Crystal  System  Functional  E(S = 1/2) − E(S = 3/2) [kJ mol⁻¹]  E(S = 5/2) − E(S = 3/2) [kJ mol⁻¹]
gaseous Co(C10H16BN4)2 (C10H16BN4 has SMILES Cc1cc(C)n([BH2-]n2nc(C)cc2C)n1)  from the crystal with space group P21/c, 4 formula units per primitive cell  r2SCAN on an unrelaxed geometry taken from a crystal  78  396